Relaxed structures from a DFT study of these cases:
- MoO2Cl2 adsorbed on a full inhibitor layer of acetylacetone (enol) (bound by Hacac + OH* → C5H7O2* + H2O; 3.1 per nm²) on amorphous Ta2O5 with 4.7 OH per nm²
- the reaction O-H* + MoO2Cl2 → O-MoO2Cl* + HCl at a full inhibitor layer of acetylacetone (enol) (bound by Hacac + OH* → C5H7O2* + H2O; 3.1 per nm²) on amorphous Ta2O5 with 4.7 OH per nm²
- the reaction [C5H7O2]* + MoO2Cl2 → Cl* + [C5H7O2]MoO2Cl* at a full inhibitor layer of acetylacetone (enol) (bound by Hacac + OH* → C5H7O2* + H2O; 3.1 per nm²) on amorphous Ta2O5 with 4.7 OH per nm²
- MoO2Cl2 adsorbed on a full inhibitor layer of acetylacetone (enol) (bound by Hacac + OH* → C5H7O2* + H2O; 3.1 per nm²), less one molecule per cell, on amorphous Ta2O5 with 4.7 OH per nm²
- the reaction O-H* + MoO2Cl2 → O-MoO2Cl* + HCl at a full inhibitor layer of acetylacetone (enol) (bound by Hacac + OH* → C5H7O2* + H2O; 3.1 per nm²), less one molecule per cell, on amorphous Ta2O5 with 4.7 OH per nm²
- the reaction O-H* + MoO2Cl2 → O-MoOCl2(OH)* at a full inhibitor layer of acetylacetone (enol) (bound by Hacac + OH* → C5H7O2* + H2O; 3.1 per nm²), less one molecule per cell, on amorphous Ta2O5 with 4.7 OH per nm²
- the reaction [C5H7O2]* + MoO2Cl2 → Cl* + [C5H7O2]MoO2Cl* at a full inhibitor layer of acetylacetone (enol) (bound by Hacac + OH* → C5H7O2* + H2O; 3.1 per nm²), less one molecule per cell, on amorphous Ta2O5 with 4.7 OH per nm²

They can include metastable forms and reference structures, such as a clean host or a free molecule. Learned potentials proposed many of the starting structures, and made any amorphous part.

A slab (C20Cl2H36MoO72Ta24), relaxed in r2SCAN+rVV10 with the first 49 atoms held:
155
Lattice="11.1278 0 0 -0.443 11.4116 0 0 0 30" pbc="T T F"
H 3.724 9.519 6
H 2.882 7.387 6.176
O 2.842 9.295 6.318
O 2.924 6.495 6.567
H 0.595 9.244 6.573
H 1.854 0.684 7.546
O 0.745 9.534 7.479
H 6.773 5.905 7.679
O 9.882 7.999 7.74
O 7.698 6.181 7.752
O 4.599 10.291 7.785
O 2.536 0.328 8.125
O 4.84 5.154 8.054
Ta 2.679 9.712 8.248
Ta 3.183 6.081 8.387
O 7.596 0.341 8.471
O 9.711 10.951 8.577
H 5.228 4.593 8.747
O 1.61 5.16 8.701
O 10.525 2.332 8.774
O 10.202 5.142 8.752
Ta 9.133 6.652 8.841
O 3.209 7.957 8.753
Ta 5.841 0.005 9.033
O 1.934 2.64 8.963
Ta 10.502 9.309 9.037
O 4.866 1.625 9.154
Ta 9.224 1.087 9.33
Ta 0.371 3.85 9.551
O 7.918 2.576 9.663
O 1.227 9.525 9.707
Ta 3.028 1.444 9.814
O 8.508 8.423 9.819
O 3.427 10.754 9.916
O -0.254 7.551 10.129
O 3.652 5.793 10.381
O 8.093 5.995 10.474
O 5.946 4.169 10.618
O 5.814 10.594 10.649
Ta 7.89 4.029 10.814
O 9.86 3.814 10.904
O 9.649 0.663 11.041
O 5.704 8.032 10.97
O 10.435 9.963 11.014
O 1.763 1.004 11.234
O 3.557 2.826 11.165
O 1.224 3.877 11.188
Ta 7.494 7.897 11.373
O 2.809 8.551 11.393
Ta 4.345 4.618 11.553
Ta 0.81 8.446 11.57
Ta 4.313 9.613 11.63
Ta 0.226 0.019 12.206
O -0.071 2.037 12.513
O 7.777 9.409 12.459
O 7.98 3.519 12.569
O 1.394 6.792 12.584
Ta 1.948 2.7 12.692
O 1.005 9.992 12.694
O 3.706 11.073 12.685
O 10.344 8.056 12.81
O 5.383 5.536 12.886
Ta 10.02 3.58 12.988
O 2.952 4.578 12.982
O 9.944 5.439 12.962
O 7.722 6.847 13.031
O 4.811 8.831 13.359
O 3.597 2.23 13.602
O 1.571 0.874 13.681
O 9.761 11.089 13.72
O 0.767 3.928 13.776
Ta 1.785 5.77 14.075
Ta 9.687 6.941 14.133
Ta 8.268 10.107 14.159
Ta 3.361 0.458 14.317
Ta 6.532 5.898 14.341
O 6.815 11.265 14.258
O 9.345 3.155 14.695
O 2.985 7.034 14.822
O 0.173 6.449 15.014
O 8.737 8.45 14.98
O 3.007 9.989 15.011
Ta 4.186 8.542 15.101
O 6.385 4.194 15.161
O 8.36 5.692 15.207
O 4.96 0.81 15.447
O 5.641 7.085 15.382
O 2.436 4.324 15.697
O 2.437 1.153 16.013
Ta 8.077 3.76 15.993
O 5.599 9.657 16.03
Ta 6.606 0.314 16.082
O 7.524 1.982 16.226
O 8.128 10.704 16.239
H -0.383 11.389 16.274
H 1.013 7.929 16.465
H 1.339 9.642 16.536
H 6.198 9.179 16.707
C 3.065 4.105 16.772
H 10.136 1.239 16.877
H 3.535 6.174 16.964
C 10.543 0.254 17.115
O 9.734 4.139 17.113
C 2.843 1.563 17.166
O 3.584 8.355 17.211
C 1.224 8.752 17.157
C 8.987 10.694 17.261
H 4.852 5.068 17.387
C 3.772 5.238 17.446
C 3.151 2.875 17.482
H 0.703 5.567 17.667
O 7.226 4.374 17.756
O 6.937 8.526 17.842
H 0.385 8.868 17.84
C 2.495 8.473 17.873
H 3.359 11.227 17.89
O 6.43 0.186 17.954
H 0.004 0.326 18.026
C 3.009 0.5 18.206
C 9.98 4.733 18.232
C 8.843 9.89 18.349
H 1.648 11.325 18.263
H 3.598 2.983 18.465
H 0.829 4.04 18.52
C 0.291 4.992 18.502
H 3.512 5.276 18.506
H 4.75 7.894 18.502
C 7.839 8.89 18.616
C 7.649 4.753 18.909
C 8.99 5.06 19.142
H 9.555 10.059 19.147
H 3.259 0.896 19.186
C 2.493 8.316 19.27
Cl 8.459 1.689 19.417
H 0.446 5.523 19.439
O 4.759 7.658 19.459
H 5.83 5.514 19.674
H 1.572 8.492 19.805
Mo 6.371 0.449 19.862
C 6.627 4.833 19.98
H 7.296 7.382 20.03
C 3.604 7.941 20.002
C 7.906 8.277 19.985
O 5.32 1.744 20.149
H 6.186 3.839 20.099
H 9.275 5.447 20.108
O 4.998 10.45 20.105
H 8.935 8.07 20.283
H 7.508 9.006 20.701
H 7.051 5.162 20.926
C 3.599 7.805 21.474
H 4.048 6.854 21.766
Cl 7.495 0.003 21.894
H 2.598 7.889 21.888
H 4.228 8.603 21.879

A slab (C20Cl2H36MoO72Ta24), relaxed in r2SCAN+rVV10 with the first 49 atoms held:
155
Lattice="11.1278 0 0 -0.443 11.4116 0 0 0 30" pbc="T T F"
H 3.724 9.519 6
H 2.882 7.387 6.176
O 2.842 9.295 6.318
O 2.924 6.495 6.567
H 0.595 9.244 6.573
H 1.854 0.684 7.546
O 0.745 9.534 7.479
H 6.773 5.905 7.679
O 9.882 7.999 7.74
O 7.698 6.181 7.752
O 4.599 10.291 7.785
O 2.536 0.328 8.125
O 4.84 5.154 8.054
Ta 2.679 9.712 8.248
Ta 3.183 6.081 8.387
O 7.596 0.341 8.471
O 9.711 10.951 8.577
H 5.228 4.593 8.747
O 1.61 5.16 8.701
O 10.525 2.332 8.774
O 10.202 5.142 8.752
Ta 9.133 6.652 8.841
O 3.209 7.957 8.753
Ta 5.841 0.005 9.033
O 1.934 2.64 8.963
Ta 10.502 9.309 9.037
O 4.866 1.625 9.154
Ta 9.224 1.087 9.33
Ta 0.371 3.85 9.551
O 7.918 2.576 9.663
O 1.227 9.525 9.707
Ta 3.028 1.444 9.814
O 8.508 8.423 9.819
O 3.427 10.754 9.916
O -0.254 7.551 10.129
O 3.652 5.793 10.381
O 8.093 5.995 10.474
O 5.946 4.169 10.618
O 5.814 10.594 10.649
Ta 7.89 4.029 10.814
O 9.86 3.814 10.904
O 9.649 0.663 11.041
O 5.704 8.032 10.97
O 10.435 9.963 11.014
O 1.763 1.004 11.234
O 3.557 2.826 11.165
O 1.224 3.877 11.188
Ta 7.494 7.897 11.373
O 2.809 8.551 11.393
Ta 4.345 4.618 11.553
Ta 0.81 8.446 11.57
Ta 4.313 9.613 11.63
Ta 0.227 0.019 12.206
O -0.071 2.037 12.514
O 7.775 9.41 12.457
O 7.981 3.518 12.569
O 1.394 6.791 12.584
Ta 1.948 2.7 12.692
O 1.004 9.991 12.695
O 3.707 11.073 12.686
O 10.343 8.056 12.809
O 5.383 5.535 12.887
Ta 10.019 3.58 12.989
O 2.952 4.578 12.982
O 9.943 5.439 12.962
O 7.721 6.847 13.03
O 4.811 8.831 13.36
O 3.598 2.231 13.602
O 1.573 0.874 13.679
O 9.759 11.091 13.718
O 0.767 3.929 13.777
Ta 1.785 5.77 14.076
Ta 9.687 6.942 14.133
Ta 8.266 10.109 14.157
Ta 3.363 0.46 14.318
Ta 6.532 5.899 14.341
O 6.811 11.265 14.258
O 9.344 3.157 14.697
O 2.985 7.036 14.821
O 0.173 6.45 15.013
O 8.735 8.451 14.977
O 3.008 9.991 15.015
Ta 4.186 8.543 15.102
O 6.385 4.196 15.165
O 8.36 5.694 15.208
O 5.642 7.087 15.383
O 4.959 0.81 15.453
O 2.434 4.331 15.7
O 2.433 1.157 16.007
Ta 8.077 3.763 15.996
O 5.6 9.657 16.034
Ta 6.608 0.315 16.086
O 7.523 1.985 16.226
O 8.132 10.71 16.233
H -0.36 11.379 16.262
H 1.007 7.888 16.503
H 1.341 9.6 16.511
H 6.2 9.18 16.708
H 10.15 1.238 16.829
C 3.066 4.105 16.772
H 3.605 6.16 16.932
C 10.556 0.259 17.091
O 9.736 4.144 17.114
C 2.828 1.565 17.165
O 3.589 8.346 17.215
C 1.227 8.733 17.164
C 9.002 10.698 17.246
H 4.865 5.019 17.435
C 3.791 5.229 17.444
C 3.138 2.875 17.485
H 0.708 5.556 17.672
O 7.229 4.373 17.763
H 0.393 8.876 17.849
C 2.502 8.47 17.88
O 6.953 8.535 17.85
H 3.362 11.247 17.904
O 6.438 0.185 17.957
H 0.01 0.348 18.005
C 2.985 0.497 18.201
C 9.985 4.725 18.238
H 1.638 11.299 18.222
C 8.87 9.891 18.332
H 3.582 2.98 18.469
H 0.833 4.032 18.528
C 0.295 4.984 18.507
H 3.489 5.304 18.492
H 4.752 7.891 18.504
C 7.862 8.899 18.613
C 7.655 4.733 18.921
H 9.592 10.056 19.122
H 3.197 0.889 19.191
C 8.996 5.037 19.155
C 2.506 8.332 19.279
Cl 8.46 1.676 19.406
H 0.451 5.516 19.443
O 4.769 7.668 19.464
H 5.9 5.576 19.749
H 1.586 8.519 19.815
Mo 6.352 0.492 19.863
H 6.111 3.848 20.036
C 6.636 4.807 19.996
C 3.619 7.965 20.011
C 7.947 8.29 19.985
O 5.253 1.764 20.067
H 9.283 5.407 20.128
H 7.273 7.445 20.069
O 5.036 10.462 20.128
H 8.971 7.998 20.223
H 7.653 9.05 20.718
H 7.083 5.018 20.965
C 3.623 7.854 21.486
H 4.068 6.906 21.792
H 2.625 7.953 21.905
H 4.26 8.656 21.871
Cl 7.374 0.242 21.979

A slab (C20H36O70Ta24), relaxed in r2SCAN+rVV10 with the first 49 atoms held:
150
Lattice="11.1278 0 0 -0.443 11.4116 0 0 0 30" pbc="T T F"
H 3.724 9.519 6
H 2.882 7.387 6.176
O 2.842 9.295 6.318
O 2.924 6.495 6.567
H 0.595 9.244 6.573
H 1.854 0.684 7.546
O 0.745 9.534 7.479
H 6.773 5.905 7.679
O 9.882 7.999 7.74
O 7.698 6.181 7.752
O 4.599 10.291 7.785
O 2.536 0.328 8.125
O 4.84 5.154 8.054
Ta 2.679 9.712 8.248
Ta 3.183 6.081 8.387
O 7.596 0.341 8.471
O 9.711 10.951 8.577
H 5.228 4.593 8.747
O 1.61 5.16 8.701
O 10.525 2.332 8.774
O 10.202 5.142 8.752
Ta 9.133 6.652 8.841
O 3.209 7.957 8.753
Ta 5.841 0.005 9.033
O 1.934 2.64 8.963
Ta 10.502 9.309 9.037
O 4.866 1.625 9.154
Ta 9.224 1.087 9.33
Ta 0.371 3.85 9.551
O 7.918 2.576 9.663
O 1.227 9.525 9.707
Ta 3.028 1.444 9.814
O 8.508 8.423 9.819
O 3.427 10.754 9.916
O -0.254 7.551 10.129
O 3.652 5.793 10.381
O 8.093 5.995 10.474
O 5.946 4.169 10.618
O 5.814 10.594 10.649
Ta 7.89 4.029 10.814
O 9.86 3.814 10.904
O 9.649 0.663 11.041
O 5.704 8.032 10.97
O 10.435 9.963 11.014
O 1.763 1.004 11.234
O 3.557 2.826 11.165
O 1.224 3.877 11.188
Ta 7.494 7.897 11.373
O 2.809 8.551 11.393
Ta 4.34 4.615 11.55
Ta 0.815 8.447 11.563
Ta 4.323 9.602 11.642
Ta 0.237 0.01 12.206
O -0.063 2.027 12.541
O 7.744 9.411 12.464
O 7.985 3.512 12.567
O 1.379 6.798 12.565
Ta 1.954 2.705 12.701
O 1.006 9.985 12.701
O 3.725 11.1 12.674
O 10.327 8.047 12.795
O 5.384 5.54 12.87
Ta 10.018 3.578 12.984
O 2.942 4.595 12.975
O 9.93 5.428 12.994
O 7.72 6.848 13.038
O 4.802 8.837 13.353
O 3.621 2.26 13.585
O 1.61 0.869 13.701
O 9.753 11.052 13.692
O 0.761 3.934 13.779
Ta 1.783 5.797 14.071
Ta 9.676 6.967 14.14
Ta 8.233 10.129 14.16
O 6.864 11.402 14.24
Ta 3.424 0.48 14.302
Ta 6.538 5.868 14.323
O 9.312 3.127 14.705
O 2.991 7.077 14.792
O 0.173 6.48 15.01
O 8.74 8.474 14.985
O 3.083 10.038 15.02
O 6.413 4.114 15.063
Ta 4.222 8.542 15.145
O 8.352 5.688 15.223
O 5.039 0.831 15.421
O 5.62 7.007 15.391
O 2.413 4.421 15.672
O 5.913 9.583 15.799
H 0.173 0.23 15.932
O 2.548 1.328 16.012
Ta 8.055 3.749 15.98
Ta 6.675 0.328 16.083
O 8.277 10.869 16.176
H 10.291 1.521 16.513
O 7.521 2.009 16.483
H 1.251 7.944 16.541
H 6.409 9.137 16.531
H 1.285 9.679 16.719
C 10.725 0.561 16.801
C 2.939 4.292 16.817
C 2.962 1.742 17.148
O 3.749 8.553 17.138
C 9.215 10.99 17.12
O 9.61 4.136 17.226
H 4.352 5.83 17.186
H 2.684 6.347 17.274
C 1.371 8.741 17.278
C 3.156 3.076 17.504
C 3.356 5.537 17.532
H 0.274 0.704 17.639
O 7.065 4.615 17.626
H 0.536 5.748 17.604
H 3.384 11.308 17.73
C 2.722 8.704 17.922
O 7.414 8.719 17.907
O 5.852 11.269 17.856
H 0.565 8.693 18.009
C 3.216 0.681 18.174
C 9.818 4.971 18.19
C 9.17 10.294 18.281
H 5.589 10.481 18.389
H 2.264 0.219 18.454
H 3.557 3.208 18.501
C 0.122 5.241 18.481
H 0.668 4.301 18.583
C 7.443 5.318 18.619
H 3.388 5.41 18.613
C 8.213 9.274 18.66
C 8.793 5.573 18.897
H 6.021 6.814 19.034
H 9.922 10.547 19.02
H 3.707 1.055 19.069
C 2.835 8.82 19.289
H 0.263 5.865 19.361
H 5.527 5.177 19.508
C 6.363 5.873 19.482
O 5.136 9.341 19.574
H 9.04 6.221 19.724
H 1.909 8.788 19.852
C 4.039 9.007 20.043
C 8.26 8.91 20.127
H 7.536 8.136 20.352
H 9.268 8.602 20.417
H 6.716 6.083 20.49
H 8.014 9.799 20.714
C 3.927 8.791 21.539
H 3.732 7.736 21.75
H 4.852 9.092 22.027
H 3.09 9.357 21.953

A slab (C20Cl2H36MoO72Ta24), relaxed in r2SCAN+rVV10 with the first 49 atoms held:
155
Lattice="11.1278 0 0 -0.443 11.4116 0 0 0 30" pbc="T T F"
H 3.724 9.519 6
H 2.882 7.387 6.176
O 2.842 9.295 6.318
O 2.924 6.495 6.567
H 0.595 9.244 6.573
H 1.854 0.684 7.546
O 0.745 9.534 7.479
H 6.773 5.905 7.679
O 9.882 7.999 7.74
O 7.698 6.181 7.752
O 4.599 10.291 7.785
O 2.536 0.328 8.125
O 4.84 5.154 8.054
Ta 2.679 9.712 8.248
Ta 3.183 6.081 8.387
O 7.596 0.341 8.471
O 9.711 10.951 8.577
H 5.228 4.593 8.747
O 1.61 5.16 8.701
O 10.525 2.332 8.774
O 10.202 5.142 8.752
Ta 9.133 6.652 8.841
O 3.209 7.957 8.753
Ta 5.841 0.005 9.033
O 1.934 2.64 8.963
Ta 10.502 9.309 9.037
O 4.866 1.625 9.154
Ta 9.224 1.087 9.33
Ta 0.371 3.85 9.551
O 7.918 2.576 9.663
O 1.227 9.525 9.707
Ta 3.028 1.444 9.814
O 8.508 8.423 9.819
O 3.427 10.754 9.916
O -0.254 7.551 10.129
O 3.652 5.793 10.381
O 8.093 5.995 10.474
O 5.946 4.169 10.618
O 5.814 10.594 10.649
Ta 7.89 4.029 10.814
O 9.86 3.814 10.904
O 9.649 0.663 11.041
O 5.704 8.032 10.97
O 10.435 9.963 11.014
O 1.763 1.004 11.234
O 3.557 2.826 11.165
O 1.224 3.877 11.188
Ta 7.494 7.897 11.373
O 2.809 8.551 11.393
Ta 4.338 4.614 11.553
Ta 0.814 8.453 11.565
Ta 4.327 9.585 11.675
Ta 0.223 0.027 12.191
O 7.793 9.416 12.431
O 11.027 2.049 12.518
O 8.006 3.525 12.592
O 1.358 6.814 12.576
Ta 1.936 2.705 12.689
O 0.995 9.999 12.704
O 3.676 11.094 12.673
O 10.305 8.105 12.792
O 5.379 5.532 12.894
O 9.98 5.465 12.907
Ta 10.024 3.604 13.002
O 2.952 4.592 12.983
O 7.723 6.858 13.014
O 4.774 8.888 13.418
O 3.562 2.23 13.582
O 1.53 0.877 13.684
O 9.72 11.104 13.681
O 0.771 3.939 13.761
Ta 1.793 5.786 14.074
Ta 9.712 6.945 14.096
Ta 8.287 10.056 14.138
O 6.734 11.106 14.186
Ta 3.324 0.429 14.277
Ta 6.519 5.955 14.33
O 3.042 7.022 14.748
O 9.48 3.322 14.816
O 0.171 6.5 15.001
O 8.748 8.442 15.005
O 8.367 5.694 15.113
O 2.98 10.015 15.056
Ta 4.152 8.54 15.236
O 6.394 4.319 15.263
O 4.924 0.859 15.362
O 5.727 7.233 15.358
O 7.432 2.064 15.689
O 2.229 4.5 15.754
Ta 6.614 0.435 15.866
H -0.252 10.537 15.885
H 10.749 0.78 15.979
O 2.47 1.323 15.964
Ta 8.121 3.85 16.033
O 5.489 9.839 16.235
O 8.154 10.784 16.211
C 10.446 11.282 16.562
H 1.005 8.004 16.761
H 1.446 9.694 16.799
C 1.969 4.2 16.967
H 5.892 9.457 17.039
O 3.595 8.188 17.132
C 9.144 10.8 17.097
C 2.634 1.721 17.162
H 4.478 4.692 17.205
H 0.594 5.774 17.234
H 0.465 0.06 17.365
O 9.165 5.049 17.4
C 1.335 8.808 17.423
C 2.279 2.993 17.618
H 3.205 11.319 17.664
Cl 9.324 2.323 17.844
O 6.865 3.76 17.768
C 1.374 5.281 17.811
O 6.66 0.745 17.886
C 6.359 4.972 18.026
H 2.145 6.023 18.037
C 2.666 8.481 18.013
C 8.591 5.95 18.085
C 3.125 0.718 18.168
C 4.895 5.048 18.152
C 7.182 6.06 18.167
H 0.581 8.989 18.186
H 9.425 7.872 18.265
H 6.356 11.237 18.293
H 4.578 6.065 18.363
C 9.045 10.379 18.4
H 6.734 6.978 18.525
O 6.753 9.826 18.638
H 2.277 0.284 18.709
H 2.236 3.067 18.699
H 0.964 4.895 18.742
H 10.487 6.563 18.822
C 9.461 6.914 18.796
H 3.778 1.184 18.906
H 4.553 4.357 18.926
H 9.957 10.468 18.977
C 7.915 9.86 19.105
Mo 7.198 2.151 19.379
C 2.859 8.532 19.365
O 5.086 7.769 19.641
H 9.088 7.081 19.804
O 5.6 2.375 19.871
H 1.997 8.84 19.946
C 4.078 8.286 20.109
O 7.79 0.905 20.345
Cl 8.18 3.9 20.548
C 8.101 9.366 20.508
H 7.469 8.489 20.66
H 9.139 9.164 20.763
H 7.729 10.15 21.171
C 4.048 8.715 21.56
H 3.918 9.799 21.625
H 3.202 8.261 22.082
H 4.976 8.43 22.05

A slab (C20Cl2H36MoO72Ta24), relaxed in r2SCAN+rVV10 with the first 49 atoms held:
155
Lattice="11.1278 0 0 -0.443 11.4116 0 0 0 30" pbc="T T F"
H 3.724 9.519 6
H 2.882 7.387 6.176
O 2.842 9.295 6.318
O 2.924 6.495 6.567
H 0.595 9.244 6.573
H 1.854 0.684 7.546
O 0.745 9.534 7.479
H 6.773 5.905 7.679
O 9.882 7.999 7.74
O 7.698 6.181 7.752
O 4.599 10.291 7.785
O 2.536 0.328 8.125
O 4.84 5.154 8.054
Ta 2.679 9.712 8.248
Ta 3.183 6.081 8.387
O 7.596 0.341 8.471
O 9.711 10.951 8.577
H 5.228 4.593 8.747
O 1.61 5.16 8.701
O 10.525 2.332 8.774
O 10.202 5.142 8.752
Ta 9.133 6.652 8.841
O 3.209 7.957 8.753
Ta 5.841 0.005 9.033
O 1.934 2.64 8.963
Ta 10.502 9.309 9.037
O 4.866 1.625 9.154
Ta 9.224 1.087 9.33
Ta 0.371 3.85 9.551
O 7.918 2.576 9.663
O 1.227 9.525 9.707
Ta 3.028 1.444 9.814
O 8.508 8.423 9.819
O 3.427 10.754 9.916
O -0.254 7.551 10.129
O 3.652 5.793 10.381
O 8.093 5.995 10.474
O 5.946 4.169 10.618
O 5.814 10.594 10.649
Ta 7.89 4.029 10.814
O 9.86 3.814 10.904
O 9.649 0.663 11.041
O 5.704 8.032 10.97
O 10.435 9.963 11.014
O 1.763 1.004 11.234
O 3.557 2.826 11.165
O 1.224 3.877 11.188
Ta 7.494 7.897 11.373
O 2.809 8.551 11.393
Ta 4.339 4.615 11.553
Ta 0.815 8.455 11.563
Ta 4.327 9.587 11.676
Ta 0.222 0.027 12.191
O 7.794 9.415 12.432
O 11.027 2.049 12.517
O 8.006 3.527 12.593
O 1.36 6.813 12.574
Ta 1.936 2.703 12.687
O 0.996 10 12.703
O 3.673 11.091 12.676
O 10.309 8.104 12.793
O 5.38 5.531 12.894
O 9.982 5.466 12.906
Ta 10.025 3.604 13.002
O 2.954 4.591 12.983
O 7.726 6.858 13.015
O 4.776 8.885 13.417
O 3.559 2.227 13.585
O 1.526 0.876 13.685
O 9.719 11.103 13.681
O 0.772 3.939 13.761
Ta 1.794 5.786 14.07
Ta 9.714 6.945 14.096
Ta 8.287 10.055 14.138
O 6.733 11.105 14.182
Ta 3.319 0.427 14.283
Ta 6.521 5.953 14.33
O 3.044 7.018 14.749
O 9.482 3.319 14.815
O 0.173 6.499 15
O 8.75 8.44 15.006
O 8.37 5.691 15.114
O 2.98 10.009 15.056
Ta 4.154 8.537 15.235
O 6.395 4.317 15.264
O 4.924 0.859 15.359
O 5.73 7.231 15.358
O 7.433 2.063 15.685
O 2.236 4.486 15.751
Ta 6.613 0.435 15.861
H -0.257 10.52 15.891
H 10.749 0.765 15.975
O 2.47 1.301 15.974
Ta 8.124 3.848 16.032
O 5.488 9.839 16.232
O 8.149 10.781 16.211
C 10.442 11.27 16.564
H 1.01 7.998 16.773
H 1.458 9.687 16.798
C 1.981 4.19 16.963
H 5.895 9.461 17.037
O 3.602 8.18 17.134
C 9.139 10.793 17.098
C 2.642 1.709 17.17
H 4.486 4.684 17.205
H 0.614 5.774 17.225
H 0.461 0.049 17.367
O 9.173 5.044 17.399
C 1.345 8.807 17.429
C 2.303 2.985 17.619
H 3.303 11.367 17.685
Cl 9.325 2.318 17.837
O 6.869 3.757 17.769
C 1.381 5.267 17.809
O 6.655 0.748 17.882
C 6.365 4.971 18.024
C 2.677 8.479 18.016
C 4.902 5.049 18.149
C 8.599 5.947 18.08
H 2.154 6 18.057
C 3.124 0.704 18.177
C 7.189 6.058 18.161
H 9.436 7.869 18.244
H 0.593 8.995 18.192
H 6.346 11.243 18.292
H 4.586 6.069 18.351
C 9.037 10.371 18.401
H 6.742 6.978 18.514
H 2.271 0.176 18.616
O 6.743 9.822 18.634
H 2.272 3.067 18.7
H 0.953 4.874 18.729
H 10.495 6.562 18.815
C 9.47 6.915 18.785
H 4.558 4.367 18.929
H 3.678 1.176 18.987
H 9.949 10.457 18.979
C 7.904 9.855 19.104
Mo 7.195 2.151 19.376
C 2.872 8.535 19.368
O 5.094 7.755 19.647
H 9.096 7.094 19.79
O 5.599 2.377 19.872
H 2.013 8.85 19.948
C 4.092 8.29 20.111
O 7.785 0.901 20.339
Cl 8.186 3.896 20.544
C 8.086 9.359 20.507
H 7.465 8.473 20.652
H 9.126 9.169 20.768
H 7.7 10.136 21.171
C 4.081 8.752 21.552
H 4.109 9.845 21.579
H 3.169 8.442 22.065
H 4.952 8.361 22.073

A slab (C15Cl2H30MoO71Ta24), relaxed in r2SCAN+rVV10 with the first 49 atoms held:
143
Lattice="11.1278 0 0 -0.443 11.4116 0 0 0 27.5" pbc="T T F"
H 3.724 9.519 6
H 2.882 7.387 6.176
O 2.842 9.295 6.318
O 2.924 6.495 6.567
H 0.595 9.244 6.573
H 1.854 0.684 7.546
O 0.745 9.534 7.479
H 6.773 5.905 7.679
O 9.882 7.999 7.74
O 7.698 6.181 7.752
O 4.599 10.291 7.785
O 2.536 0.328 8.125
O 4.84 5.154 8.054
Ta 2.679 9.712 8.248
Ta 3.183 6.081 8.387
O 7.596 0.341 8.471
O 9.711 10.951 8.577
H 5.228 4.593 8.747
O 1.61 5.16 8.701
O 10.525 2.332 8.774
O 10.202 5.142 8.752
Ta 9.133 6.652 8.841
O 3.209 7.957 8.753
Ta 5.841 0.005 9.033
O 1.934 2.64 8.963
Ta 10.502 9.309 9.037
O 4.866 1.625 9.154
Ta 9.224 1.087 9.33
Ta 0.371 3.85 9.551
O 7.918 2.576 9.663
O 1.227 9.525 9.707
Ta 3.028 1.444 9.814
O 8.508 8.423 9.819
O 3.427 10.754 9.916
O -0.254 7.551 10.129
O 3.652 5.793 10.381
O 8.093 5.995 10.474
O 5.946 4.169 10.618
O 5.814 10.594 10.649
Ta 7.89 4.029 10.814
O 9.86 3.814 10.904
O 9.649 0.663 11.041
O 5.704 8.032 10.97
O 10.435 9.963 11.014
O 1.763 1.004 11.234
O 3.557 2.826 11.165
O 1.224 3.877 11.188
Ta 7.494 7.897 11.373
O 2.809 8.551 11.393
Ta 4.343 4.618 11.552
Ta 0.813 8.443 11.565
Ta 4.318 9.607 11.638
Ta 0.248 0.013 12.192
O -0.07 2.027 12.531
O 7.751 9.391 12.486
O 7.979 3.485 12.56
O 1.371 6.79 12.565
Ta 1.953 2.705 12.697
O 1.017 9.987 12.686
O 3.728 11.096 12.678
O 10.324 8.048 12.802
O 5.367 5.558 12.876
Ta 10 3.557 12.994
O 2.937 4.588 12.974
O 9.917 5.412 12.985
O 7.711 6.836 13.036
O 4.776 8.828 13.364
O 3.622 2.257 13.589
O 1.609 0.879 13.687
O 9.817 11.057 13.712
O 0.75 3.925 13.775
Ta 1.762 5.771 14.064
Ta 9.669 6.943 14.129
Ta 8.317 10.12 14.173
O 6.9 11.392 14.191
Ta 3.406 0.482 14.307
Ta 6.512 5.903 14.336
O 9.29 3.139 14.717
O 2.96 7.046 14.801
O 0.155 6.455 15.01
O 8.744 8.451 14.99
O 3.002 10.023 14.996
O 6.386 4.151 15.068
Ta 4.144 8.543 15.124
O 8.329 5.699 15.229
O 5.04 0.779 15.426
O 5.6 7.061 15.398
O 2.4 4.382 15.661
O 5.689 9.652 15.923
Ta 6.726 0.313 15.989
O 2.549 1.291 16.017
Ta 8.03 3.77 15.991
O 8.208 10.8 16.119
O 7.446 2.019 16.443
H 1.034 7.99 16.549
H 6.187 9.157 16.623
H 1.181 9.725 16.67
C 2.915 4.259 16.812
H 8.572 10.409 16.929
H 4.271 5.849 17.147
O 3.556 8.5 17.142
C 2.96 1.712 17.155
O 9.549 4.193 17.243
H 2.589 6.293 17.305
C 1.197 8.803 17.261
C 3.145 3.048 17.503
C 3.304 5.51 17.531
O 7.009 4.576 17.64
H 0.469 5.798 17.589
H 3.434 11.302 17.762
C 2.544 8.688 17.897
O 6.167 11.251 17.935
O 7.108 8.671 17.974
H 0.393 8.835 17.994
C 3.222 0.656 18.184
C 9.735 5.066 18.183
H 2.272 0.169 18.427
H 6.58 0.589 18.549
H 3.532 3.189 18.504
C 0.032 5.351 18.486
C 7.359 5.317 18.621
H 3.384 5.373 18.607
H 0.566 4.414 18.662
C 8.693 5.668 18.864
H 5.682 6.532 18.987
H 3.664 1.044 19.099
Cl 9.016 10.659 19.207
H 0.153 6.024 19.332
C 2.659 8.787 19.293
O 4.949 9.129 19.343
Mo 6.919 9.582 19.422
C 6.266 5.774 19.519
H 5.603 4.934 19.728
H 8.91 6.358 19.667
H 1.744 8.786 19.869
C 3.856 8.97 19.988
H 6.645 6.211 20.438
O 7.335 8.528 20.669
Cl 6.645 0.068 20.82
C 3.888 9.018 21.477
H 4.716 8.406 21.84
H 4.108 10.041 21.794
H 2.95 8.687 21.916
